With DFT (r2SCAN), we obtain for tetragonal Cr4ReB3 (space group I4/mcm) a largest atomic moment of 1.50 μB, a magnetisation of 0.00 T, a size of the spin polarisation at Fermi level of 0.00 % and a lead of parallel spins over the best other order of -61 meV per magnetic atom.

With DD-RSH-CAM, we obtain for orthorhombic Cs2LiCuTe2 (space group Pccm) a computed band gap by DD-RSH-CAM of 2.62 eV.

With DFT (r2SCAN), we obtain for monoclinic AgCuMg4In2S8 (space group Pm) a density of 3.45 g/cm³, an energy above competing phases of 23 meV/atom and a cohesive energy of 3.74 eV/atom.

With DFT (r2SCAN), we obtain for the (10-17) surface of TiAl3 (space group R-3m) a surface energy of 1.3 J/m².